First-principles data

five-coordinate site of α-AlF<sub>3</sub>(01-12), reaction Al(tfac)2* + F* → Al vacancy + AlF(tfac)2(g) (tfac = trifluoroacetylacetonate) at a top Al atom (originally bonded to 5 F), 1.92 nm² cell
functional: RPBE//r2SCAN+rVV10
remark: not checked against measurements; a state may be metastable
E<sub>des</sub>(etch product): 0.54 eV